First-principles data

rev-vdW-DF2 gives Al(CH3CH(CH2)CH3)(EtCp) adsorbed on Al/Ru-terminated RuAl(110) (remark: an adsorbate's ring lies on the surface, and has nearly left its metal; some starts fell apart, so it may be short-lived) a shortest Al–Ru bond length between adsorbate and surface of 2.52 angstrom, a shortest aluminum-aluminum bond from adsorbate to surface of 2.60 angstrom, a shortest C–Ru bond length between adsorbate and surface of 2.23 angstrom, a shortest C–Al bond length between adsorbate and surface of 2.27 angstrom, a longest intra-adsorbate Al-C bond length of 2.23 angstrom and a max. C-C bond length (adsorbate) of 1.53 angstrom.